Simulation summary

densified amorphous SiO2, one CO2 molecule, at one cell's bottleneck, in a ring of 10 Si and 10 O atoms, centred 1.97 Å from the nearest atom of the undisturbed glass, closest contact O to O 2.47 Å; r2SCAN on r2SCAN+rVV10 geometries (remark: not checked against measurements; the glass is a bond-switching model); activation energy for permeation, from the gas phase to the top of the easiest path through the glass 2.16 eV; diffusion activation energy ED (maximum along the most favourable pathway through the glass, measured from the most stable site) 2.09 eV
amorphous InGaZnO4 (cooled at 3 K/ps), In atom (with a share of the trapped electrons; neighbours O at 2.20, 2.22 and 2.24 Å; nearest metal Zn at 2.96 Å; 3.88 Å from the defect) at interstitial H (charge -1; as a hydroxyl; nearest metals Zn at 2.3 Å, Ga at 2.3 Å, In at 2.5 Å, Ga at 2.8 Å and In at 2.8 Å); HSE06 ΔSCF on r2SCAN geometries (remark: not checked against measurements; a learned potential made the glass; it may ionize in a larger cell; metals trap two of the electrons, and in HSE06 such forms are almost never as stable as charge +1; without the cell's charged background, about 0.2 eV higher per unit of positive charge); In 3d XPS binding energy shift vs. the mean over In atoms in the defect-free film -0.55 eV